Q: What does LAK + Boltzmann transport with a constant mean free path give for the Li-Mg-In compound Li2MgIn (space group Fm-3m) (at the r2SCAN equilibrium geometry) (remark: the same calculation in r2SCAN missed its lab check)?
A: The Hall carrier concentration nH at 295 K (from the magnitude of the mean RH) is 5.27 ×10²² cm⁻³ and the Hall mobility at 295 K normalized to a 1 nm mean free path is 1.02 cm²/Vs.

Q: What does CCSD(T) with measured sublimation enthalpies give for the reaction Rh(hfac)(CO)2(g) + 9/2 HCHO(g) → Rh(s) + 3/2 C2H2(g) + 17/2 CO(g) + 1/2 H2(g) + 6 HF(g) (hfac: hexafluoroacetylacetonate)?
A: The reaction enthalpy at 298 K is 1.15 eV.

Task: estimate the LDA on r2SCAN+rVV10 geometries result for a free-standing (01-12) film of 8 cation layers cut from α (corundum, R-3c) Al2O3 (indexed on a 4.8 × 4.8 × 13.0 Å cell, with 1 H2O taken up on each face per 24 Å² cell) (remark: the same calculation in r2SCAN+rVV10 missed its lab check).
Answer: specific surface energy (mean of both faces, relative to the crystal and free H2O at 0 K) 0.74 J/m^2 and ΔE_ads per H2O vs. the bare slab (exothermic if negative) -1.961 eV

Q: What does r2SCAN+rVV10 give for Y in place of Hf at the 180° domain wall on (100) in polar orthorhombic (Pca21) HfO2 (with the tetragonal pattern kept and the polar layers in register, charge -1, defect at (0, 0, 0) of the non-polar parent's cell, one defect per 51 Å² of wall) (remark: not checked against measurements; uncorrected for its images' field, which can attract the wall)?
A: The defect energy offset between the two domains, magnitude is 0.005 eV.

Task: estimate the ωB97M-V//ωB97X-D3(BJ) result for the gas-phase dissociation Ir(EtCp)(C2H4)2⁻ → Ir(C2H4)2⁻ + EtCp (remark: not checked against measurements; the ion is at best metastable).
Answer: ΔE_diss(0 K) 2.50 eV

Task: estimate the PBEsol on HSE06 geometries result for B in an interstitial position (B_i) in diamond cubic elemental silicon (charge 0, spin 1/2, about Cs symmetry, nucleus: Si with 4 Si at 2.32 to 2.38 Å, 4.58 Å from the atom with the most spin) (remark: this charge is never the stable one).
Answer: local spin population from Voronoi analysis 0.033 electrons

Task: estimate the r²SCAN result for an O atom (bonded to 2 Ga and 1 Zn; 2.67 Å from the defect) at an O vacancy holding one H (charge +1; as H on metal; the missing O was bonded to 2 Ga and 1 Zn; nearest metals Ga at 1.8 Å, Ga at 1.9 Å, Zn at 2.6 Å, Zn at 3.0 Å and Zn at 3.2 Å) in amorphous InGaZnO4 of low density (5.24 g/cm³) (remark: not checked against measurements; a learned potential made the glass; without the cell's charged background, about 0.2 eV higher per unit of positive charge; with the core hole its sign may differ).
Answer: initial-state O 1s core-level binding energy shift relative to the O average in the defect-free film 0.24 eV and O 1s BE shift (initial state only, same atom, defective minus pristine) 0.35 eV

Task: estimate the harmonic transition-state theory on r2SCAN+rVV10//rev-vdW-DF2 result for the N2H4* + Br* → NH2NH* + HBr* step on the (321) surface of Mo (remark: the same calculation in rev-vdW-DF2 missed its lab check on barriers; a lower path, on which other bonds change too, may exist).
Answer: log10 of the forward rate constant in s⁻¹ at 200 °C, per site at unit coverages -8.7, log10 of the forward rate constant in s⁻¹ at 300 °C, per site at unit coverages -4.9, log10 of the forward rate constant in s⁻¹ at 400 °C, per site at unit coverages -2.2 and log10(k_rev/s⁻¹) at 300 °C, per site at unit coverages 9.2

Task: estimate the HSE06-D3(BJ)//r2SCAN+rVV10 result for the reaction OctPO3H2 → C8H18O3P* + H* (by O-H scission, opening one of the surface's Si-O bonds; OctPO3H2 = octylphosphonic acid) on a-SiO2 (4.1 OH/nm²) (in-plane cell area 2.90 nm²) (remark: r2SCAN+rVV10 missed its lab check on barriers; a lower path may exist; one patch of a glass that a learned potential made; the slab has a lower form).
Answer: energy barrier with respect to the adsorbed state 0.73 eV and ETS − E(separated reactants) -1.19 eV

Task: estimate the one-shot HSE06 on r2SCAN+rVV10 orbitals and geometries result for a free-standing HfO2 slab (parent phase: tetragonal P42/nmc, orientation: (110), cation layers: 7) (symmetry-restricted bare slab, Miller indices for a 3.6 × 3.6 × 5.2 Å cell) (remark: not checked against measurements; keeps its phase only while its symmetry is held).
Answer: specific surface energy (mean of both faces) 1.80 J/m^2 and E_rel (reference: bulk monoclinic P21/c) 573.0 meV per cation

Task: estimate the r²SCAN result for Ru on Li's site in ferroelectric LiNbO3 (space group R3c).
Answer: net atomic charge of Ru from Bader analysis, defect charge state +1 1.27 e and net atomic charge of Ru from Bader analysis, defect charge state -1 0.74 e

Task: estimate the HSE06//r2SCAN+rVV10 result for the reaction 1/2 F2(g) → F(surface) on initially bare Si0.5Ge0.5(100), with buckled dimers (p(2×2)), after adsorbing 8.2 F per nm² (1.23 nm² slab cell) (remark: r2SCAN+rVV10 missed its lab check on metals; a rebuilt layer, which a real surface needn't reach; one random arrangement of the alloy).
Answer: avg. reaction energy, zero to current coverage -4.40 eV and interval-averaged reaction energy (coverage from 6.5/nm² to the current coverage) -4.46 eV

Task: estimate the PBEsol on HSE06 geometries result for Co on In's site in bixbyite In2O3 (space group Ia-3) (charge 0, spin 2, on the In site with 6 O at a mean 2.18 Å, about S6 symmetry, nucleus: In with 6 O at 2.13 to 2.23 Å, 3.31 Å from the atom with the most spin, mean of 6 alike).
Answer: e²Qq/h of ¹¹⁵In 108 MHz and local spin population from Voronoi analysis 0.003 electrons

Task: estimate the DD-PBE0 on HSE06 geometries result for an oxygen divacancy (Va_O–Va_O) in Si2N2O (disilicon dinitride oxide) (space group Cmc21) (charge +1, spin 1/2, about Cs symmetry, nucleus: Si with 1 O at 1.63 Å and 3 N at 1.72 to 1.75 Å, 2.99 Å from the atom with the most spin, mean of 2 alike) (remark: this charge is never the stable one; the isotropic part lacks core polarization).
Answer: isotropic part of the ²⁹Si hyperfine tensor -7.45 MHz and b(²⁹Si) (A∥ = a + 2b) -0.90 MHz

Task: estimate the LAK result for Pt9Cu3B5 (space group P-62m) (r2SCAN structure).
Answer: specific Sharvin conductance, (0001) plane 0.495 ×10¹⁵ S/m², specific Sharvin conductance, (10-10) plane 0.170 ×10¹⁵ S/m², specific Sharvin conductance, (11-20) plane 0.166 ×10¹⁵ S/m² and specific Sharvin conductance, (10-11) plane 0.465 ×10¹⁵ S/m²

Task: estimate the r2SCAN-D4/SMD//B3LYP-D4 result for the aqueous reaction H2O2 + [Si(OH)3(OGa(OH)3)]⁻ → [Ga(OH)3(OOH)]⁻ + Si(OH)4 (undissociated molecules at 1 mol/L in pure water, no explicit solvent) (remark: checked against only a few measurements).
Answer: Gibbs free energy of reaction at 25 °C 21.1 kJ/mol